Calculated properties

[DFT (r2SCAN)] Ba-Zn-Bi compound Ba3Zn3Bi4 (Pnma): density = 7.26 g/cm³, energy above competing phases = 77 meV/atom, cohesive energy = 2.61 eV/atom
[r2SCAN+rVV10] Cu2MoO6 (copper molybdenum oxide) (Pbcn): density = 5.88 g/cm³, energy above competing phases = 111 meV/atom, cohesive energy = 4.69 eV/atom
[r2SCAN+U] MnFeIn2O6 (manganese iron indium oxide) (Pnma): density = 6.18 g/cm³, energy above competing phases = -1 meV/atom
[DFT (r2SCAN)] ilmenite-type LiAsO3: density = 4.54 g/cm³, energy above competing phases = -39 meV/atom, cohesive energy = 4.31 eV/atom [expt.: LiAsO3 (C2/c): density = 3.66 g/cm³ (single crystal, pycnometry)]
[r2SCAN+U] MgW2O6 (magnesium tungsten oxide) (Pmn2_1): density = 7.78 g/cm³, energy above competing phases = 133 meV/atom
[DFT (r2SCAN)] Os-Ta-Al compound Os2TaAl (Fm-3m): density = 16.49 g/cm³, energy above competing phases = -185 meV/atom, cohesive energy = 7.60 eV/atom, states at Fermi level = 0.03 per eV per atom
[r2SCAN+rVV10] NpPd2Sb (Cm): density = 11.31 g/cm³, cohesive energy = 4.87 eV/atom, states at Fermi level = 0.345 per eV per atom
[DFT (r2SCAN)] Ba2 P4 Si1 Ti1 (C2/m): density = 3.74 g/cm³, energy above competing phases = 264 meV/atom, cohesive energy = 4.20 eV/atom